Computed values

ordered SnReSe0.5Te3.5 [P3m1] by r2SCAN+rVV10 -> formation energy 0.1 eV/atom
TaTiS2Se2 [P3m1] by AM05 (remark: doubtful: it includes the strain energy of another functional's geometry) -> formation energy -1.0 eV/atom
Hg2NaAlAs2 [Ibam] by MACE-MPA-0 (machine-learned potential) -> formation energy -0.2 eV/atom
CdFeSSe [Cm] by SevenNet-l3i5 (machine-learned potential) (remark: doubtful) -> formation energy -0.3 eV/atom